Simulation summary

| Crystal | Space group | System | Theory | Remark | Result |
|---|---|---|---|---|---|
| trigonal Ba3Nb2O9Ti | P-3m1 | - | PBEsol | - | volume 13.2 Å³ per atom |
| AgZn2GaS4 | - | (100) film, about 11 Å thick ({110} on the underlying tetragonal axes), with O for the outermost S | HSE06 | - | electron affinity 4.25 eV |
| hexagonal GaPdSc | P-6m2 | (11-20) slab, 10.9 Å film | r²SCAN | - | mean distance to the nearest neighbour 2.625 Å; distance between the film's outermost nuclei 9.106 Å; shortest distance between two atoms 2.481 Å |
| triclinic CsF7HI | P-1 | Cs-site K, 1 in 4 | r²SCAN+SOC | doubtful: it includes the strain energy of another functional's geometry | substitution energy 0.27 eV |
| GaAlSb2 | Pca21 | (100) surface, 15.0 Å film | HSE06 | - | ionization potential 4.82 eV |
| orthorhombic InPd3 | Pmmn | (100) slab, 6.9 Å film | r²SCAN+SOC | - | surface energy 1.31 J/m² |
| Ta2VO6 | P42/mnm | Te substituting for Ta, 1 in 8 | LDA | not the ground state | net spin moment of the cell 11 μB; largest spin moment on one atom 2.126 μB |
| trigonal MgS3Y2 | P-3m1 | neutral S vacancy (next to 6 Y), 24-atom cell | HSE06 | - | density of states within about 0.4 eV of the Fermi level 0.277 states/eV per atom |